## Pnma YCuS2(100) on I4/mcm BaTe2(101)
r2SCAN+rVV10 with HSE06 band edges results
valence-band edge of YCuS$_2$ above that of BaTe$_2$: -0.760 eV
conduction-band edge of YCuS$_2$ above that of BaTe$_2$: 0.811 eV

## hexagonal GaN(11$\bar{2}$0)/BiO$_2$(100)
r2SCAN+rVV10 with HSE06 band edges results
valence-band edge of GaN above that of BiO$_2$: 1.29 eV
conduction-band edge of GaN above that of BiO$_2$: 2.18 eV